Q: What does rev-vdW-DF2 give for orthorhombic Pb4S2SeTe (No. 25) (remark: doubtful: the gap is so narrow that the bands may be inverted)?
A: The mean electron effective mass is 0.19 m_e.

Q: What does PBE+D4 give for rhombohedral MgCdS2 (No. 166) (uniaxially strained by -2.4% along [11-20]) (remark: doubtful)?
A: The mean electron effective mass is 0.29 m_e.

Task: estimate the PBE+D3 result for cubic Al4Sb3P (No. 215) (uniaxially strained by +3% along [111]).
Answer: mean electron effective mass 0.20 m_e

Task: estimate the DFT (PBEsol) result for monoclinic TaVO5 (No. 11) (remark: doubtful).
Answer: mean electron effective mass 2.98 m_e

Task: estimate the DFT (r2SCAN) result for MgZnSc4O8 (F-43m) (-2.4% uniaxial strain along [001]).
Answer: mean electron effective mass 0.63 m_e

Q: What does DFT-LDA give for monoclinic Mg3Zn5O8 (No. 6)?
A: The mean electron effective mass is 0.24 m_e.

Q: What does PW91 give for orthorhombic TiZrO4 (No. 65) (using the HfZrO4 cell parameters) (remark: doubtful)?
A: The mean electron effective mass is 1.10 m_e.

Q: What does DFT (r2SCAN) give for triclinic Si5Ge7N16 (No. 1)?
A: The mean electron effective mass is 0.36 m_e.